DFT results

MgCo3Ni3Sn6 [Cmm2], +0.8% biaxial strain in the (001) plane | DFT (PBEsol) | mean atomic volume 16 Å^3/atom